At the vdW-DF2 level, Y2NiZn intermetallic in Fm-3m, cubic shows an enthalpy of formation of -0.45 eV atom⁻¹. According to PET-OMat-S (machine-learned potential), FeIn3 intermetallic in P4_2/mnm, tetragonal has an enthalpy of formation of 0.04 eV atom⁻¹. According to HSE06 hybrid DFT, ordered Al1.5In0.5Ge2O7 in R-3m, rhombohedral has an enthalpy of formation of -1.97 eV atom⁻¹. According to MACE-MPA-0 (machine-learned potential), UTcC2 in Pnma has an enthalpy of formation of -0.24 eV atom⁻¹. At the r2SCAN meta-GGA level, the titanium palladium germanide TiPdGe in P-6m2, hexagonal shows an enthalpy of formation of -0.66 eV atom⁻¹. At the PET-OMat-S (machine-learned potential) level, MoAl2Cu3 in C2 shows an enthalpy of formation of 0.04 eV atom⁻¹. At the MACE-MPA-0 (machine-learned potential) level, AgAsO3 in C2/m, monoclinic shows an enthalpy of formation of -1.01 eV atom⁻¹. At the DFT (PBEsol) level, Y3Ir2In4 intermetallic in P-6, hexagonal shows an enthalpy of formation of -0.67 eV atom⁻¹. According to DFT-LDA, Cu8In intermetallic in I4/mmm, tetragonal (remark: doubtful: it includes the strain energy of another functional's geometry) has an enthalpy of formation of 0.02 eV atom⁻¹. At the r2SCAN meta-GGA level, ZnCd3Hg6S2Te8 in Cm shows an enthalpy of formation of -0.36 eV atom⁻¹. According to OFR2, the lanthanum platinum selenide La6PtSe5 in C2/m, monoclinic (remark: doubtful: it includes the strain energy of another functional's geometry) has an enthalpy of formation of -1.99 eV atom⁻¹. According to HSE06 hybrid DFT, MgLa4Cu in P4/mmm (remark: doubtful: it includes the strain energy of another functional's geometry) has an enthalpy of formation of -0.07 eV atom⁻¹.